* α-cristobalite SiO2(101) with 4.9 Q³ silanols/nm², C atom (in C5H9N2, which has no bond to the surface; bonded to 3 H and N; one of 2 alike) of reacted 1,3-dimethylimidazol-2-ylidene (turned into C5H9N2 (with H from the slab, with no bond to the surface)), coverage 0.61 per nm²: r2SCAN ΔSCF on r2SCAN+rVV10 geometries (remark: not checked against measurements; other products may be lower) core-level C 1s binding-energy shift (relative to C bonded to 3 H and N in gaseous IMe) 0.71 eV, initial-state part of the C 1s shift (relative to C bonded to 3 H and N in gaseous IMe) 1.43 eV, final-state (screening) part of the C 1s shift (relative to C bonded to 3 H and N in gaseous IMe) -0.72 eV